{"formula": "δ-AuSn", "sg": "P63/mmc", "xc": "RPA@r2SCAN", "formation energy per atom [eV/atom]": -0.1, "observed": "formation enthalpy -30.1 kJ/mol (NiAs type, 298 K)"}
{"formula": "HgMgZn2SeTe3", "sg": "Pm", "xc": "HSE06", "average nearest-neighbor distance around Zn (CN = 4) [angstrom]": 2.646, "average nearest-neighbor distance around Mg (CN = 4) [angstrom]": 2.722}
{"formula": "HfTiMoAu", "sg": "P4mm", "xc": "PBEsol+DMFT", "largest screened d-shell local moment in the paramagnetic phase [Bohr magnetons]": 0.108, "largest unscreened (instantaneous) d-shell local moment [Bohr magnetons]": 1.705, "ratio of the quasiparticle effective mass to the band mass": 1.089}
{"formula": "TlVF6", "sg": "R-3m", "case": "in the TlTaF6 lattice", "xc": "PBEsol", "remark": "without LO-TO splitting", "highest phonon wavenumber at q = 0 (without LO–TO splitting) [cm^-1]": 643}
{"formula": "LaCo2Si", "sg": "R-3m", "xc": "HSE06", "ΘD (elastic) [K]": 299.9}
{"formula": "SrAg2GaSi", "sg": "I4mm", "xc": "r²SCAN", "mass per unit volume [g/cc]": 6.355, "average nearest-neighbor distance [angstrom]": 2.686, "unit cell dimension a [angstrom]": 4.492, "lattice parameter c [angstrom]": 10.39, "average nearest-neighbor distance at the 5-coordinate Si site [angstrom]": 2.558}
{"formula": "ScPd2Ag", "sg": "P4/mmm", "case": "in the ScPd2Cu lattice", "xc": "HSE06", "frequency of the lowest Γ-point optical mode (negative values denote imaginary frequencies) [cm^-1]": 146.1}
{"formula": "Mg4Au4GaSn3", "sg": "P-43m", "xc": "MACE-MPA-0 (machine-learned potential)", "formation energy per atom [eV/atom]": -0.4}